{"formula": "FeInHf2O6", "sg": "Pca21", "xc": "r2SCAN+U", "volume per atom [Å3/atom]": 12.6}
{"formula": "MgBe2S3", "sg": "Cc", "xc": "r²SCAN", "volume per atom [Å3/atom]": 16.9}
{"formula": "Ag2Bi4Se7", "sg": "R-3m, No. 166", "xc": "r2SCAN+rVV10", "volume per atom [Å3/atom]": 26.3}
{"formula": "Li2GeIrO6", "sg": "Pnn2", "xc": "HSE06", "volume per atom [Å3/atom]": 9.8}
{"formula": "LiPbNdIrO6", "sg": "Pc, No. 7", "xc": "r²SCAN", "volume per atom [Å3/atom]": 12.3}
{"formula": "Ag2GeRuS4", "sg": "P2/m", "case": "no spin", "xc": "r2SCAN+rVV10", "volume per atom [Å3/atom]": 19.6}
{"formula": "Cu3WSe5", "sg": "P-3, No. 147", "xc": "r2SCAN+rVV10", "volume per atom [Å3/atom]": 20.2}
{"formula": "Y2TiFe6Os3B6", "sg": "R-3m", "xc": "r²SCAN", "volume per atom [Å3/atom]": 11.8}
{"formula": "CaCu3Ge4O12", "sg": "Im-3, No. 204", "xc": "r²SCAN", "volume per atom [Å3/atom]": 9.4}
{"formula": "α-Ni2P2O7", "sg": "P2_1/c, No. 14", "xc": "r2SCAN+U", "volume per atom [Å3/atom]": 10.8}
{"formula": "LaCoSi", "sg": "P4/nmm, No. 129", "xc": "r²SCAN", "volume per atom [Å3/atom]": 20.2}
{"formula": "Pt3C", "sg": "R-3m, No. 166", "xc": "r²SCAN", "volume per atom [Å3/atom]": 13.3}
{"formula": "HfMo2O5", "sg": "C2/c, No. 15", "xc": "r²SCAN", "volume per atom [Å3/atom]": 11.3}
{"formula": "Ti2GeSi", "sg": "Pmc2_1, No. 26", "xc": "r²SCAN", "volume per atom [Å3/atom]": 15.3}
{"formula": "MnGeS3", "sg": "C222", "xc": "r2SCAN+rVV10", "volume per atom [Å3/atom]": 22.0}
{"formula": "SrV2H7", "sg": "C2/c, No. 15", "xc": "r²SCAN", "volume per atom [Å3/atom]": 9.7}
{"formula": "Co4Si3", "sg": "R-3, No. 148", "xc": "r²SCAN", "volume per atom [Å3/atom]": 10.5}
{"formula": "FeGeF7", "sg": "Pnna, No. 52", "xc": "r2SCAN+U+rVV10", "volume per atom [Å3/atom]": 13.2}
{"formula": "ZnFeInO4", "sg": "R3m, No. 160", "xc": "r2SCAN+U", "volume per atom [Å3/atom]": 11.9}
{"formula": "ZnAl2GeSe6", "sg": "P-31m", "xc": "r2SCAN+rVV10", "volume per atom [Å3/atom]": 21.3}
{"formula": "CsVF5", "sg": "Pnma", "xc": "r2SCAN+U", "volume per atom [Å3/atom]": 17.4}
{"formula": "YPd4Ga3", "sg": "R3", "xc": "r²SCAN", "volume per atom [Å3/atom]": 16.4}
{"formula": "Au3SeF", "sg": "P-1, No. 2", "xc": "r2SCAN+rVV10", "volume per atom [Å3/atom]": 18.4}
{"formula": "Ca3PtAs2", "sg": "Pnma, No. 62", "xc": "r²SCAN", "volume per atom [Å3/atom]": 24.2}
{"formula": "BaVC", "sg": "P42/mmc", "xc": "r²SCAN", "volume per atom [Å3/atom]": 24.0}
{"formula": "Zn3ZrO5", "sg": "Pc, No. 7", "xc": "r²SCAN", "volume per atom [Å3/atom]": 11.7}
{"formula": "Th2COTe", "sg": "Cccm, No. 66", "xc": "r2SCAN+rVV10", "volume per atom [Å3/atom]": 22.2}
{"formula": "Ni9Ge", "sg": "P4/m", "xc": "PBEsol", "volume per atom [Å3/atom]": 10.6}
{"formula": "KBa2SrCrTiRu2O12", "sg": "Cmme", "xc": "r²SCAN", "volume per atom [Å3/atom]": 12.2}
{"formula": "ScAsS", "sg": "Cmcm, No. 63", "xc": "r²SCAN", "volume per atom [Å3/atom]": 20.2}
{"formula": "ScZr3Fe3RuSn4", "sg": "Pm, No. 6", "xc": "r²SCAN", "volume per atom [Å3/atom]": 19.3}
{"formula": "YNb3O6", "sg": "Immm, No. 71", "xc": "r²SCAN", "volume per atom [Å3/atom]": 12.3}